1. Li8Cd4InSn2SbTe16 in Pm: r²SCAN shear modulus G 10 GPa, Young's modulus E 26 GPa
2. PtGe5As2 in P-1: r2SCAN+rVV10 shear modulus G 64 GPa, Young's modulus E 157 GPa
3. CdI2-type SiS2 in P-3m1: r2SCAN+D4 shear modulus G 32 GPa, Young's modulus E 78 GPa
4. FeGa5 in I4/mcm: r²SCAN shear modulus G 43 GPa, Young's modulus E 110 GPa